Computed values

| Compound | System | Theory | Remark | ⁸⁹Y isotropic hyperfine coupling constant [MHz] | Y-89 axial HFCC b (A∥ = a_iso + 2b) [MHz] |
|---|---|---|---|---|---|
| C-type Y2O3 | F substitutional on O paired with a Ca substitutional on Y, charge -1, spin 1/2, on the Y site with 6 O at a mean 2.28 Å, about C1 symmetry, nucleus: Y with 5 O at 2.22 to 2.33 Å and 1 F at 2.42 Å, 4.0 Å from the atom with the most spin | PBEsol on HSE06 geometries | hardly checked against measurements for such a metal; the orbital term is left out, and may be large; the isotropic part lacks core polarization | -34.1 | -3.02 |